Computed values

r²SCAN on HSE06 geometries gives Mg$_\text{Ga}$-O$_\text{P}$ in gallium phosphide GaP (charge -1, spin 1/2, about Cs symmetry, nucleus: Ga with 4 P at 2.36 to 2.37 Å, 3.9 Å from the atom with the most spin) a net spin on the atom (in its Voronoi cell) of 0.019 electrons.
HSE06 (relaxed in HSE06) gives an O vacancy occupied by two H in amorphous In-Ga oxide with In:Ga = 1:5 (remark: a learned potential made the glass; not checked against measurements) a standard deviation over sites of the lowest single-hop barrier (charge 0, from two H on metals to one H on metal and a hydroxyl) of 0.33 eV.
optB88-vdW//rev-vdW-DF2 predicts that the elementary step Pt(CH$_3$)$_2$(CO)$_2$* → Pt(CH$_2$)(CH$_3$)(CO)$_2$* + H* on the Cl-precovered (5.7 per nm²) Si-terminated PtSi(011) surface, axes b < a < c (1.58 nm² cell) (remark: the same calculation in rev-vdW-DF2 missed its lab check on clean surfaces' barriers; the surface itself rearranges; it binds differently on the clean surface) has an energy of the transition state less that on the clean surface, both relative to the gas of 1.80 eV.
DFT (PBEsol) predicts that B diffusion along the Σ13 (31-40)[0001] symmetric tilt grain boundary in hcp Ru (remark: the same calculation in r2SCAN missed its lab check) has an activation energy including any defect formation (along [0001]) of 1.26 eV, an activation energy including any defect formation (along [5-720]) of 2.58 eV, an activation energy in the easiest direction minus the bulk's of -0.55 eV and an activation energy in the easiest direction minus the bulk's, plus the segregation energy of -2.51 eV.
rev-vdW-DF2 predicts that an ordered monolayer of the alkyne C10H18 (R-C≡CH → RCC* + ½ H2, R = octyl) on bare Ag(111) (3.97 molecules per nm², 2 per cell) (remark: not checked against measurements) has a reaction energy per molecule (from the uncoated surface and the gas, negative if favourable) of -0.63 eV, a reaction energy per area (from the uncoated surface and the gas, negative if favourable) of -2.5 eV/nm² and a work function of the uncoated surface of 4.80 eV.
LAK on r²SCAN geometries gives an In atom (bonded to 5 O; to 6 O without the defect; 2.06 Å from the defect) at an O vacancy with one H 2.5 Å away (charge -1; as H on metal; the missing O was bonded to 2 In and 2 Zn; the metals nearest to the vacant site are In at 1.7 Å, Zn at 1.8 Å, In at 2.1 Å, Zn at 2.3 Å and Ga at 3.4 Å) in amorphous InGaZnO4 of low density (5.24 g/cm³) (remark: such values missed their lab check, which had only other elements; a learned potential made the glass; it may ionize in a larger cell; metals trap two of the electrons, and in HSE06 such forms are almost never as stable as charge +1) a quadrupole coupling C_Q of ¹¹⁵In of -216 MHz.
r²SCAN+rVV10 predicts that an adatom of Cs on free-standing monolayer h-BN (remark: the electrons may not be bound; not checked against measurements) has a formation energy when neutral (from bcc Cs) of 0.52 eV.
DFT (PBEsol) predicts that the band of the antisymmetric Si-O stretch of O bonded to C and Si (mixed with the O-C stretch of CH3 bonded to O; 2 modes per cell) at the reacting site after the step O-H* + Si(nPr)(OMe)3 → O-Si(OMe)3* + C3H8 on α-cristobalite SiO2(101) with 4.9 single silanols per nm² (1.6 nm² cell) (remark: not checked against measurements; the product may have lower forms; rough, from few k-points) has an infrared intensity (per cell, summed over both in-plane directions) of 160 km/mol.
DFT (r2SCAN) predicts that an O atom (bonded to 3 Ga; 3.74 Å from the defect) at an O vacancy (charge 0; the missing O was bonded to 3 In and 1 Ga; nearest metals Ga at 1.6 Å, In at 1.8 Å, In at 2.6 Å, In at 2.7 Å and Ga at 3.2 Å) in amorphous indium gallium zinc oxide with an atomic ratio of In:Ga:Zn = 1:4:1 (remark: not checked against measurements; a learned potential made the glass; with the core hole its sign may differ) has an initial-state O 1s binding-energy shift (relative to its element's mean in the defect-free film) of 0.30 eV and an initial-state O 1s binding-energy shift (relative to the same atom without the defect) of 0.20 eV.
LAK on r²SCAN geometries predicts that an O atom (bonded to 3 In and 1 Zn; to 2 In and 2 Zn without the defect; 2.77 Å from the defect) at interstitial H (charge -1; as H on metal; nearest metals Zn at 1.6 Å, Zn at 1.8 Å, Zn at 3.0 Å, Zn at 3.6 Å and Ga at 3.7 Å) in amorphous In-Ga-Zn oxide (In:Ga:Zn = 3:1:2) (remark: such values missed their lab check; a learned potential made the glass; usually not the lowest form at this charge; includes a lasting rearrangement of the glass; the sign means little, as η is near 1) has a quadrupole coupling C_Q of ¹⁷O of 1.67 MHz.
DFT (PBEsol) predicts that the band of the C-C stretch of CH3 bonded to C (one mode per cell) at the reacting site after the step O-SiMe3* + ZnEt2 → O-ZnEt* + SiMe3Et (earlier: SiMe3(NMe2) binds at O-H and loses NMe2 as HNMe2) on hydroxylated α-Al$_2$O$_3$(0001) with a bridging OH density of 15.3 nm⁻² (1.4 nm² cell) (remark: another conformer than in r2SCAN+rVV10; the product may have lower forms) has a mean length of the stretching bonds of 1.528 Å.
LC-ωPBE-D3(BJ)/SMD//B3LYP-D4 with no outer waters predicts that the aqueous conversion of [Ru(H2PO4)(OH)3(H2O)2] (octahedral, triplet, ligand bound by 1 phosphoryl O, protonated at phosphoryl O ×2) to [Ru(H2PO4)(OH)3(H2O)2] (octahedral, singlet, ligand bound by 1 phosphoryl O, protonated at phosphoryl O ×2) (ligand, in any protonation state: phosphate) (remark: not checked against measurements) has a standard Gibbs energy change at 25 °C of 40.2 kJ/mol.
HSE06+D3(BJ)//r²SCAN+rVV10 gives a 2-atom Re cluster on a free monolayer of MoS2, with one top S in 16 missing (lowest form found, unreacted with the surface) (remark: the same calculation in r2SCAN+rVV10 missed its lab check; each separated part has a vacancy of its own; rests on an intact structure that is metastable against reacting with the surface; the flat form isn't level) a binding energy per atom against isolated adatoms (positive if bound) of -0.63 eV and an energy to detach one atom as an isolated adatom of -1.26 eV.
LAK on r²SCAN geometries gives a Ga atom (bonded to 5 O; 3.81 Å from the defect) at an O vacancy with one H 3.7 Å away (charge -1; as H on metal; the missing O was bonded to 1 In, 1 Ga and 1 Zn; the metals nearest to the vacant site are In at 2.2 Å, In at 2.6 Å, Ga at 3.3 Å, Zn at 3.6 Å and Ga at 3.8 Å) in amorphous indium gallium zinc oxide with an atomic ratio of In:Ga:Zn = 2:1:1 (remark: such values missed their lab check; a learned potential made the glass; it may ionize in a larger cell; metals trap two of the electrons, and in HSE06 such forms are almost never as stable as charge +1; includes a lasting rearrangement of the glass) a quadrupole coupling C_Q of ⁷¹Ga of 12.4 MHz.
r²SCAN+rVV10//rev-vdW-DF2 predicts that HfH(NH)Cl* → HfHCl* + NH* on Hf/N-terminated HfN(100) (remark: this method puts whole depositions too far uphill) has a reaction energy (each species adsorbed separately) of 1.84 eV.
r²SCAN ΔSCF on HSE06 geometries gives a Si atom (bonded to 2 O at 1.62 to 1.64 Å and 2 N at 1.70 to 1.78 Å; bonded to the added O; 3.5 Å into the amorphous Si4O5N2 from the interface) at an N dangling bond (backed by two Si) with O in place of the N (charge 0; 3.6 Å into the amorphous Si4O5N2 from the interface) in a stack of Si$_4$O$_5$N$_2$ on (001) silicon (remark: atoms' shifts narrowly missed their lab check; one small model of the interface; the frozen core made Si's shifts 12% too large in test molecules; includes this model's interface dipole) a core-level Si 2p binding-energy shift (relative to the mean line inside the Si without the defect) of 3.26 eV.
DFT (r2SCAN) gives Sn migration along the Ti-terminated Rh(111)/TiN(111) coincidence interface (matched at 16:13 surface cells, rotated by 13.9°, TiN strained by -0.4% and -0.4%) (remark: this method missed its lab check; an idealized interface; metastable, as the host can rebuild around the defect) an activation energy including any defect formation (along [-101]) of 3.12 eV, an activation energy including any defect formation (along [1-21]) of 3.12 eV, an activation energy in the easiest direction minus the bulk's of -0.30 eV and an activation energy in the easiest direction minus the bulk's, plus the segregation energy of -0.50 eV.
ωB97X-D3(BJ) predicts that the gas-phase protolysis IrCl(CO)3 + H2O2 → Ir(OOH)(CO)3 + HCl has a Ir-O distance (new bond in the first product) of 1.98 Å, a Ir-O Mayer bond order (new bond in the first product) of 0.72, a Hirshfeld charge on the Ir in the first product of 0.03 e, a H-Cl distance (new bond in the second product) of 1.28 Å and a H-Cl Mayer bond order (new bond in the second product) of 0.99.
r²SCAN+rVV10 on rev-vdW-DF2 geometries gives an ordered monolayer of the phosphonic acid C6H7O3P (R-PO(OH)2 → RPO3H* + ½ H2, R = phenyl) on bare (111)-oriented nickel surface (3.21 molecules per nm², 1 per cell) (remark: not checked against measurements; uncertain by about 0.2 μB) a change in the ferromagnetic slab's spin moment on coating of 0.0 μB per molecule.
rev-vdW-DF2 gives the reaction Ir(MeCp)(chd)* → Ir(chd)* + (MeCp)* on Ir(100) (chd: 1,3-cyclohexadiene) (remark: this method missed its lab check; an adsorbate's ring lies on the surface, and has nearly left its metal) an activation barrier from the adsorbed reactant of 0.67 eV.
PBEsol on r²SCAN geometries predicts that an Y$_\text{Si}$ center in titanium silicide TiSi$_2$ (Cmcm, orthorhombic) (the lowest of the inequivalent sites) (remark: not checked against measurements) has a solution energy (against bulk Y and bulk Si) of 2.25 eV.
DFT (r2SCAN) gives Be at an Ti site in a-Ti$_{42}$C$_{17}$N$_{41}$ (mean over sites) (remark: not checked against measurements; a learned potential made the glass; some hops differ from the host atom's; sites were chosen for an easy hop of the host's atom) a binding energy to a neighbouring Ti vacancy (positive if they attract) of 0.06 eV.
DFT (r2SCAN) gives an O atom (bonded to 2 In and 2 Zn; 3.24 Å from the defect) at an O vacancy holding one H (charge -1; as H on metal; the missing O was bonded to 4 Zn; nearest metals Zn at 1.7 Å, Zn at 1.7 Å, Zn at 1.9 Å, Zn at 2.3 Å and Zn at 3.2 Å) in amorphous In-Zn oxide (In:Zn = 1:2) (remark: such values missed their lab check; a learned potential made the glass; it may ionize in a larger cell; metals trap two of the electrons, and in HSE06 such forms are almost never as stable as charge +1) a quadrupole coupling C_Q of ¹⁷O of 3.20 MHz and a field-gradient asymmetry η of 0.15.
hybrid DFT (HSE06) gives Tc on Sn's site in rutile SnO2 (P42/mnm) (in its lowest form at each charge) (remark: the supercell may bias an open shell's anisotropy; not checked against measurements) a slope of the formation energy with tensile biaxial strain in the (001) plane (charge 0) of 46 meV/% and a slope of the formation energy with tensile strain under uniaxial stress along [100] (charge 0) of 10 meV/%.
r²SCAN on r²SCAN+rVV10 geometries gives intact adsorbed Mo(CO)6 on bare Pd(111) (coverage 0.95 per nm²) (remark: at best metastable, as a reacted form is lower) a work function with the adsorbate of 5.54 eV.
DD-PBE0 on r²SCAN+rVV10 geometries predicts that perovskite-type CaTiO$_3$ in which bismuth replaces 2 of the calcium atoms and scandium replaces 2 of the titanium atoms in 8 formula units (one quasi-random cell, stress-free, space group P1) (remark: not checked against measurements) has a calculated band gap of 3.45 eV.
TASK predicts that V_Ga near the interface of Al$_2$O$_3$ with the As-terminated (001) face of In$_{0.5}$Ga$_{0.5}$As (5.4 Å into the In0.5Ga0.5As from interface 2, the lower As-terminated (001) face of In0.5Ga0.5As against Al2O3, at a site bonded to 4 As) (remark: one site in one model; one charge is only metastable; the defect moves or rebonds away from this site; includes a wider rearrangement of the stack; the same calculation in HSE06 missed its lab check) has a transition level above valence band of In0.5Ga0.5As (-1/-2) of 0.84 eV.
PBEsol on rescaled r²SCAN geometries predicts that an unsupported (110) film with a thickness of 4.8 nm, made of intermetallic CuAl$_2$ (I4/mcm, tetragonal) (45 atomic layers, both faces Al-terminated and cut 1.35 Å above the next Al layer, 300 K, current along [001]) (remark: not checked against measurements) has a ballistic conductance per width (Fermi level shifted by -0.2 eV) of 54.0 G₀/nm, a ballistic conductance per width (Fermi level shifted by -0.1 eV) of 55.3 G₀/nm, a ballistic conductance per width (Fermi level shifted by +0.1 eV) of 55.5 G₀/nm and a ballistic conductance per width (Fermi level shifted by +0.2 eV) of 54.2 G₀/nm.
DFT (r2SCAN) predicts that Ir on Nb's site in B-Nb2O5 (C2/c) has a distance from the Ir atom to its nearest neighbour, O (charge +1) of 1.82 Å, a displacement of the Ir atom from the lattice site (charge +1) of 0.17 Å, a distance from the Ir atom to its nearest neighbour, O (charge -1) of 1.93 Å, a displacement of the Ir atom from the lattice site (charge -1) of 0.22 Å, a distance from the Ir atom to its nearest neighbour, O (charge -2) of 1.97 Å and a displacement of the Ir atom from the lattice site (charge -2) of 0.23 Å.
ωB97M-V/SMD//B3LYP-D4 predicts that the Si-O bond-breaking step in wet etching of low-k SiCOH (modeled by the Si(CH$_3$)$_2$(OH)-OSiH$_3$ cluster) by aqueous H$_2$F$_3$⁻ (3 further explicit waters, etchant at 1 mol/L, associative path) (remark: this method missed its lab check) has a Gibbs energy of the reactant complex relative to the separated reactants (25 °C) of 23.3 kJ/mol, a Gibbs energy of the first transition state relative to the separated reactants (Si-F forms, 25 °C) of 73.5 kJ/mol, a Gibbs energy of the intermediate relative to the separated reactants (adduct, 25 °C) of 63.6 kJ/mol, a Gibbs energy of the second transition state relative to the separated reactants (Si-O breaks and H transfer, 25 °C) of 63.9 kJ/mol and a Gibbs energy of the product complex relative to the separated reactants (25 °C) of 16.6 kJ/mol.
HSE06 at r²SCAN's lattice predicts that Mo on In's site next to interstitial O in bixbyite In2O3 (Ia-3) (charge 0, C1 symmetry) has a bond length O-Mo (at the defect) of 1.792 Å.
RPBE on rescaled r²SCAN geometries gives a neutral Ta vacancy in Ta4N5 (I4/m) (removed Ta referred to the pure element) (remark: not checked against measurements) a defect formation energy of 1.86 eV.